{"compound": "intermediate in the gas-phase ligand-exchange reaction Rh(CH3)F5 + Al(CH3)3 → Rh(CH3)2F4 + Al(CH3)2F", "system": "quartet, whose only reacting bonds are the old Al-C and the new Al-F, off the path", "method": "ωB97X-D3(BJ)", "F-Al distance (additional bond between the two reactants) [Å]": 1.73, "F-Al Mayer bond order (additional bond between the two reactants)": 0.73, "total Hirshfeld charge on the first reactant's atoms [e]": -0.66, "net spin population on the first reactant's atoms": 1.06}